Calculated properties

Within r2SCAN, Ta6W5Ge (Immm) is found to have an electrons per atom (filled shells, Ge 4p) of 3.0 and a band centre from the Fermi level (filled shells, Ge 4p) of -3.95 eV. Within r2SCAN, SrScPt2Zn (I-4m2) is found to have an electrons per atom (filled shells, Sc 3d) of 1.9, a band centre from the Fermi level (filled shells, Sc 3d) of -2.63 eV, an electrons per atom (filled shells, Pt 5d) of 9.2, a band centre from the Fermi level (filled shells, Pt 5d) of -3.46 eV, an electrons per atom (filled shells, Zn 3d) of 10 and a band centre from the Fermi level (filled shells, Zn 3d) of -7.29 eV.